Crystal & Symmetry & System & Functional & Remark & Result \\
\hline
LaAs2P3 & P21/m & P vacancy, site 2e at 0.28 0.25 0.93 & HSE06 hybrid DFT & - & charge-state transition level (−1/0) referenced to the VBM 0.02 eV; charge-state transition level (−1/0) under the CBM 0.07 eV \\
SnS2 & R-3m, no. 166 & V_S, 6c lattice site at (0, 0, 0.14) in reduced coordinates & DD-RSH-CAM & further charges may be stable & charge-state transition level (+1/+2) referenced to the VBM 1.46 eV; charge-state transition level (+1/+2) under the CBM 1.19 eV; charge-state transition level (0/+1) referenced to the VBM 1.59 eV; charge-state transition level (0/+1) under the CBM 1.06 eV \\
Cu2MgGeTe4 & I-42m, no. 121 & Cu_Mg & DD-RSH-CAM & - & charge-state transition level (−1/0) referenced to the VBM 0.05 eV; charge-state transition level (−1/0) under the CBM 1.05 eV \\
CaAgSbTe3 & P21/m, no. 11 & V_Ag & r2SCAN+rVV10 with HSE06 band edges & - & charge-state transition level (−1/0) referenced to the VBM 0.00 eV; charge-state transition level (−1/0) under the CBM 1.21 eV \\
La3BiO6 & R-3, no. 148 & V_La & r2SCAN with HSE06 band edges & further charges may be stable & charge-state transition level (−3/−2) referenced to the VBM 1.14 eV; charge-state transition level (−3/−2) under the CBM 2.74 eV \\
HgCdS2 & Pna21 & Li on Cd's site & r2SCAN+rVV10 with HSE06 band edges & - & charge-state transition level (−1/+1) referenced to the VBM 0.17 eV; charge-state transition level (−1/+1) under the CBM 1.16 eV \\
quartz (SiO2) & P3221, no. 154 & Al_Si & r2SCAN meta-GGA & - & charge-state transition level (0/+1) referenced to the VBM -0.19 eV; charge-state transition level (−1/0) referenced to the VBM 0.85 eV \\
Ba2Y2O5 & C2/m, no. 12 & Zr_Y & r2SCAN with HSE06 band edges & - & charge-state transition level (0/+1) referenced to the VBM 4.32 eV; charge-state transition level (0/+1) under the CBM 0.03 eV \\
LaBiCu2O2Se2 & P4mm, no. 99 & Zr_La & HSE06 hybrid DFT & - & charge-state transition level (0/+1) referenced to the VBM 1.01 eV; charge-state transition level (0/+1) under the CBM 0.00 eV \\
SrBe2N2 & I4/mcm, no. 140 & Si_N & HSE06 hybrid DFT & - & charge-state transition level (−1/0) referenced to the VBM 2.29 eV; charge-state transition level (−1/0) under the CBM 0.78 eV \\
LiInMo3O8 & P3m1, no. 156 & Sn_In & HSE06 hybrid DFT & further charges may be stable & charge-state transition level (0/+1) referenced to the VBM 2.24 eV; charge-state transition level (0/+1) under the CBM 0.44 eV \\
ZrOTe & P4/nmm, no. 129 & Cl_O & r2SCAN+rVV10 with HSE06 band edges & further charges may be stable & charge-state transition level (0/+1) referenced to the VBM 1.25 eV; charge-state transition level (0/+1) under the CBM 0.04 eV \\
Ca2HfO4 & Pbam & V on Hf's site & r2SCAN with HSE06 band edges & - & charge-state transition level (0/+1) referenced to the VBM 2.18 eV; charge-state transition level (0/+1) under the CBM 3.28 eV; charge-state transition level (−1/0) referenced to the VBM 3.44 eV; charge-state transition level (−1/0) under the CBM 2.02 eV; charge-state transition level (−2/−1) referenced to the VBM 4.72 eV; charge-state transition level (−2/−1) under the CBM 0.74 eV \\
Mg3ZnO4 & P4/mmm, no. 123 & Zn_i & HSE06 hybrid DFT & further charges may be stable & charge-state transition level (+1/+2) referenced to the VBM 3.73 eV; charge-state transition level (+1/+2) under the CBM 0.79 eV; charge-state transition level (0/+1) referenced to the VBM 3.99 eV; charge-state transition level (0/+1) under the CBM 0.54 eV \\
Mg2SeS & R-3m & Mg vacancy & r2SCAN with HSE06 band edges & - & charge-state transition level (−2/−1) referenced to the VBM 0.72 eV; charge-state transition level (−2/−1) under the CBM 2.17 eV \\
Mg2HgZnSe4 & I-42m & Mg vacancy & r2SCAN+rVV10 with HSE06 band edges & - & charge-state transition level (0/+2) referenced to the VBM 0.55 eV; charge-state transition level (0/+2) under the CBM 1.58 eV; charge-state transition level (−2/−1) referenced to the VBM 1.21 eV; charge-state transition level (−2/−1) under the CBM 0.92 eV \\
beta-Sr2SiO4 & P21/c, no. 14 & Sr_i & r2SCAN with HSE06 band edges & further charges may be stable & charge-state transition level (+1/+2) referenced to the VBM 5.23 eV; charge-state transition level (+1/+2) under the CBM 1.11 eV; charge-state transition level (0/+1) referenced to the VBM 5.75 eV; charge-state transition level (0/+1) under the CBM 0.59 eV \\
wurtzite BP & P63mc, no. 186 & Li_i & HSE06 hybrid DFT & - & charge-state transition level (0/+1) referenced to the VBM 1.65 eV; charge-state transition level (0/+1) under the CBM 0.06 eV \\
AgCd2GaS4 & I-42m & S vacancy & DD-RSH-CAM & - & charge-state transition level (0/+2) referenced to the VBM 1.53 eV; charge-state transition level (0/+2) under the CBM 1.16 eV \\
AgAlO2 & Pna21, no. 33 & Cl_O, site at 0.12 0.17 0.44, multiplicity 4, Wyckoff letter a & HSE06 hybrid DFT & - & charge-state transition level (0/+1) referenced to the VBM 2.32 eV; charge-state transition level (0/+1) under the CBM 0.07 eV \\
AuGeAs & C2, no. 5 & C_As & HSE06 hybrid DFT & - & charge-state transition level (−1/0) referenced to the VBM 0.00 eV; charge-state transition level (−1/0) under the CBM 0.45 eV \\
BaAs2O6 & C2/c, no. 15 & F_O, Wyckoff position 8f (0.18, 0.38, 0.04) & r2SCAN with HSE06 band edges & - & charge-state transition level (−1/+1) referenced to the VBM 3.10 eV; charge-state transition level (−1/+1) under the CBM 1.90 eV \\
Sr2GaNbO6 & I4/m, no. 87 & Fe_Nb & r2SCAN with HSE06 band edges & further charges may be stable & charge-state transition level (0/+1) referenced to the VBM 0.81 eV; charge-state transition level (0/+1) under the CBM 4.15 eV; charge-state transition level (−3/−2) referenced to the VBM 4.42 eV; charge-state transition level (−3/−2) under the CBM 0.54 eV \\
CaIn2F8 & C2/m, no. 12 & V_F, Wyckoff 4i, at 0.19 0 0.81 in direct coordinates & DD-RSH-CAM & - & charge-state transition level (0/+1) referenced to the VBM 8.76 eV; charge-state transition level (0/+1) under the CBM 2.32 eV; charge-state transition level (−1/0) referenced to the VBM 8.95 eV; charge-state transition level (−1/0) under the CBM 2.13 eV \\